DFT results

tetragonal PdSnCd2Li4 [P4/mmm] was studied in PBEsol, where its density equals 6.102 g/cm³, its mean distance to the nearest neighbour equals 2.734 Å, its mean distance from Pd to its 8 nearest neighbours equals 2.704 Å and its mean distance from Sn to its 8 nearest neighbours equals 2.827 Å.

tetragonal SnGe [I-4m2] was studied in PBEsol, where its density equals 7.046 g/cm³, its mean distance to the nearest neighbour equals 2.833 Å, its mean distance from Sn to its 6 nearest neighbours equals 2.897 Å and its mean distance from Ge to its 6 nearest neighbours equals 2.897 Å.

Within PBE, monoclinic AlGa4As5 [Cm] (remark: doubtful) is found to have a density of 4.774 g/cm³.

Nb2P2SeS [Imm2] was studied in PBEsol, where its density equals 6.036 g/cm³, its mean distance to the nearest neighbour equals 2.484 Å, its mean distance from Se to its 4 nearest neighbours equals 2.648 Å and its mean distance from S to its 4 nearest neighbours equals 2.641 Å.

tetragonal TaAlO4 [I41md] was studied in PBEsol, where its density equals 7.282 g/cm³, its mean distance to the nearest neighbour equals 1.908 Å, its lattice constant a equals 6.474 Å, its lattice constant c equals 5.917 Å and its mean distance from Al to its 6 nearest neighbours equals 1.930 Å. As measured, TaAlO4 (alumotantite, Pbcn) has a density of 7.47 g/cm³.

Within PBE, tetragonal HfSi2N4 [I-42d] is found to have a density of 6.486 g/cm³, a mean distance to the nearest neighbour of 1.797 Å, a lattice constant a of 7.132 Å, a lattice constant c of 5.853 Å and a mean distance from Hf to its 4 nearest neighbours of 2.124 Å.

Cu2ZnSiSe4 [I-4] was studied in PBE, where its density equals 5.088 g/cm³, its mean distance to the nearest neighbour equals 2.381 Å and its mean distance from Zn to its 4 nearest neighbours equals 2.480 Å. Experimentally, Cu2ZnSiSe4 (orthorhombic, Pmn21) has a density of 5.25 g/cm³ (calculated from lattice parameters).

Within PBE, monoclinic Al8PAs7 [Cm] is found to have a density of 3.452 g/cm³, a mean distance to the nearest neighbour of 2.457 Å, a lattice constant a of 13.37 Å, a lattice constant b of 4.034 Å, a lattice constant c of 13.97 Å and a β of the conventional cell of 100.0 °.

monoclinic SnGe2Si5 [Pm] was studied in PBE, where its density equals 3.673 g/cm³, its mean distance to the nearest neighbour equals 2.408 Å, its lattice constant a equals 5.669 Å, its lattice constant b equals 4.015 Å, its lattice constant c equals 8.032 Å and its β of the conventional cell equals 90.11 °.

Si3C2Sn [P1] was studied in PBEsol, where its density equals 4.194 g/cm³, its mean distance to the nearest neighbour equals 1.855 Å and its mean distance from C to its 4 nearest neighbours equals 1.920 Å.

triclinic GaAuGeTeSe3 [P1] was studied in PBE, where its density equals 6.070 g/cm³, its mean distance to the nearest neighbour equals 2.497 Å, its lattice constant a equals 5.806 Å, its lattice constant b equals 5.954 Å, its lattice constant c equals 6.814 Å and its mean distance from Se to its 3 nearest neighbours equals 2.521 Å.

Within PBEsol, YInH6O6 [P-6] is found to have a density of 4.331 g/cm³, a mean distance to the nearest neighbour of 1.171 Å, a lattice constant a of 6.412 Å, a lattice constant c of 3.293 Å, a mean distance from Y to its 15 nearest neighbours of 2.527 Å and a mean distance from In to its 15 nearest neighbours of 2.471 Å.

cubic Ga4SbAs3 [P-43m] was studied in PBE, where its density equals 5.138 g/cm³, its mean distance to the nearest neighbour equals 2.529 Å, its lattice constant a equals 5.869 Å, its mean distance from Sb to its 4 nearest neighbours equals 2.624 Å and its mean distance from As to its 4 nearest neighbours equals 2.515 Å.

monoclinic Pd2NiCoGe2Si2 [Pm] was studied in PBE, where its density equals 7.693 g/cm³, its mean distance to the nearest neighbour equals 2.385 Å, its lattice constant a equals 5.521 Å, its lattice constant b equals 3.403 Å, its lattice constant c equals 6.111 Å and its β of the conventional cell equals 90.09 °.

tetragonal CuPtTeS [I-4m2] was studied in r²SCAN, where its density equals 9.505 g/cm³, its mean distance to the nearest neighbour equals 2.500 Å, its lattice constant a equals 5.295 Å, its lattice constant c equals 10.43 Å, its mean distance from Te to its 6 nearest neighbours equals 2.690 Å and its mean distance from S to its 6 nearest neighbours equals 2.584 Å.

Within PBE, monoclinic AlInScN3 [P21/m] is found to have a density of 5.739 g/cm³, a mean distance to the nearest neighbour of 2.157 Å, a lattice constant a of 5.502 Å, a lattice constant b of 3.154 Å, a lattice constant c of 7.627 Å and a β of the conventional cell of 90.44 °.

Within r²SCAN, tetragonal Sn2TiZrBa4O12 [I4/mmm] is found to have a density of 6.650 g/cm³, a mean distance to the nearest neighbour of 2.207 Å, a lattice constant a of 5.828 Å, a lattice constant c of 16.44 Å, a mean distance from Ti to its 6 nearest neighbours of 1.997 Å and a mean distance from Zr to its 6 nearest neighbours of 2.106 Å.

monoclinic Na3BSeS2 [C2/c] was studied in r²SCAN, where its density equals 2.450 g/cm³, its mean distance to the nearest neighbour equals 2.271 Å, its lattice constant a equals 11.91 Å, its lattice constant b equals 6.771 Å, its lattice constant c equals 8.480 Å and its β of the conventional cell equals 118.0 °.

Within PBE, rhombohedral GaAlLa2O6 [R-3] is found to have a density of 6.700 g/cm³, a mean distance to the nearest neighbour of 2.035 Å, a lattice constant a of 5.505 Å, a lattice constant c of 13.33 Å, a mean distance from Ga to its 6 nearest neighbours of 2.004 Å and a mean distance from Al to its 6 nearest neighbours of 1.924 Å.

cubic Sn5Si3 [P-43m] was studied in PBEsol, where its density equals 4.886 g/cm³, its mean distance to the nearest neighbour equals 2.639 Å, its lattice constant a equals 6.130 Å, its mean distance from Si to its 4 nearest neighbours equals 2.621 Å and its mean distance from Sn to its 4 nearest neighbours equals 2.677 Å.

Within PBEsol, HfTiN2 [P4/mmm] is found to have a density of 10.07 g/cm³, a mean distance to the nearest neighbour of 2.185 Å, a mean distance from Hf to its 6 nearest neighbours of 2.189 Å and a mean distance from Ti to its 6 nearest neighbours of 2.189 Å.

Within r²SCAN, hexagonal Ag6ScZr [P-6m2] is found to have a density of 8.792 g/cm³, a mean distance to the nearest neighbour of 2.933 Å, a lattice constant a of 5.995 Å, a lattice constant c of 4.754 Å and a mean distance from Ag to its 12 nearest neighbours of 2.966 Å.

TiMo3C2N2 [P3m1] was studied in PBEsol, where its density equals 8.062 g/cm³, its mean distance to the nearest neighbour equals 2.148 Å, its lattice constant a equals 2.869 Å, its lattice constant c equals 11.20 Å, its mean distance from N to its 6 nearest neighbours equals 2.173 Å and its mean distance from C to its 6 nearest neighbours equals 2.166 Å.

TaVSe8 [P422] was studied in PBE, where its density equals 6.383 g/cm³, its mean distance to the nearest neighbour equals 2.593 Å, its lattice constant a equals 5.921 Å, its lattice constant c equals 6.408 Å and its mean distance from Se to its 5 nearest neighbours equals 2.765 Å.

hexagonal Ta3ZrHf2N6 [P-62m] was studied in PBE, where its density equals 13.22 g/cm³, its mean distance to the nearest neighbour equals 2.224 Å, its lattice constant a equals 5.288 Å, its lattice constant c equals 5.577 Å, its mean distance from Zr to its 6 nearest neighbours equals 2.296 Å and its mean distance from Hf to its 6 nearest neighbours equals 2.278 Å.

tetragonal Cd2SeS [P-4m2] was studied in PBEsol, where its density equals 5.266 g/cm³, its mean distance to the nearest neighbour equals 2.561 Å, its mean distance from S to its 4 nearest neighbours equals 2.540 Å and its mean distance from Se to its 4 nearest neighbours equals 2.624 Å.

Within r²SCAN, In6P4SbAs [Cm] is found to have a density of 5.061 g/cm³, a mean distance to the nearest neighbour of 2.585 Å, a lattice constant a of 7.402 Å, a lattice constant b of 12.83 Å, a lattice constant c of 7.401 Å and a β of the conventional cell of 109.5 °.

tetragonal CuAlSc2 [P4/mmm] was studied in PBE, where its density equals 4.026 g/cm³, its mean distance to the nearest neighbour equals 2.891 Å, its mean distance from Cu to its 8 nearest neighbours equals 2.891 Å and its mean distance from Al to its 8 nearest neighbours equals 2.891 Å.

scheelite-type VLuO4 [I41/a] was studied in PBE, where its density equals 6.849 g/cm³, its mean distance to the nearest neighbour equals 1.838 Å, its lattice constant a equals 5.023 Å, its lattice constant c equals 11.14 Å and its mean distance from Lu to its 8 nearest neighbours equals 2.348 Å. Experimentally, VLuO4 (zircon type, I41/amd) has a density of 6.23 g/cm³.

hexagonal Mg2PbS3O12 [P63/m] was studied in r²SCAN, where its density equals 3.916 g/cm³, its mean distance to the nearest neighbour equals 1.590 Å, its lattice constant a equals 8.368 Å, its lattice constant c equals 7.608 Å and its mean distance from Pb to its 6 nearest neighbours equals 2.526 Å.

monoclinic SnSi5 [Cm] was studied in PBE, where its density equals 3.174 g/cm³, its mean distance to the nearest neighbour equals 2.401 Å and its mean distance from Sn to its 4 nearest neighbours equals 2.594 Å.

Within PBEsol, hexagonal Pd6SiGe2 [P-6] is found to have a density of 10.32 g/cm³, a mean distance to the nearest neighbour of 2.481 Å, a lattice constant a of 6.602 Å, a lattice constant c of 3.462 Å, a mean distance from Ge to its 9 nearest neighbours of 2.591 Å and a mean distance from Si to its 9 nearest neighbours of 2.528 Å.